According to transition-state theory on r²SCAN+rVV10 with PBEsol's prefactor, a Cu adatom on Ir(110) (remark: this method missed its lab check on barriers; the program warned about an electronic state; the slab's magnetism may be an artefact) has a rate constant k_hop(25 °C) per path, easiest direction of 25 s⁻¹, a rate constant k_hop(100 °C) per path, easiest direction of 4100 s⁻¹, a rate constant k_hop(250 °C) per path, easiest direction of 1.4e+06 s⁻¹ and a rate constant k_hop(400 °C) per path, easiest direction of 3.6e+07 s⁻¹. At the transition-state theory on RPBE with r²SCAN+rVV10's prefactor level, an isolated Mo adatom on W(110) whose top layer contains Ag at a fraction of 1/4 (remark: not checked against measurements; the added element's arrangement is assumed) shows a rate constant k_hop(25 °C) per path, easiest direction of 6.4e-20 s⁻¹, a rate constant k_hop(100 °C) per path, easiest direction of 1.8e-13 s⁻¹, a rate constant k_hop(250 °C) per path, easiest direction of 3.9e-06 s⁻¹ and a rate constant k_hop(400 °C) per path, easiest direction of 0.045 s⁻¹. At the transition-state theory on RPBE with r²SCAN+rVV10's prefactor level, an isolated Mo adatom on Cu(111) covered with 0.25 ML of S (remark: not checked against measurements; the added element's arrangement is assumed) shows a rate constant k_hop(25 °C) per path, easiest direction of 3.5e-14 s⁻¹, a rate constant k_hop(100 °C) per path, easiest direction of 7.7e-09 s⁻¹, a rate constant k_hop(250 °C) per path, easiest direction of 0.0095 s⁻¹ and a rate constant k_hop(400 °C) per path, easiest direction of 23 s⁻¹. At the transition-state theory on RPBE with r²SCAN+rVV10's prefactor level, a lone Cu adatom on Ru(0001) with Cu substituting for one in four surface-layer atoms (remark: not checked against measurements; the added element's arrangement is assumed) shows a rate constant k_hop(25 °C) per path, easiest direction of 3e+08 s⁻¹, a rate constant k_hop(100 °C) per path, easiest direction of 1.8e+09 s⁻¹, a rate constant k_hop(250 °C) per path, easiest direction of 1.3e+10 s⁻¹ and a rate constant k_hop(400 °C) per path, easiest direction of 4e+10 s⁻¹.